DFT results

## a-In-Ga-O (cation ratio In:Ga = 3:1), Ga atom (bonded to 5 O; 3.83 Å from the defect) at interstitial H (charge -1; as a hydroxyl; nearest metals In at 2.6 Å, Ga at 2.6 Å, In at 2.8 Å, In at 2.8 Å and In at 3.1 Å)
LAK on r2SCAN geometries results
remark: such values missed their lab check; a learned potential made the glass; it may ionize in a larger cell; metals trap two of the electrons, and in HSE06 such forms are almost never as stable as charge +1; includes a lasting rearrangement of the glass
nuclear quadrupole coupling constant C_Q of ⁷¹Ga: -13.8 MHz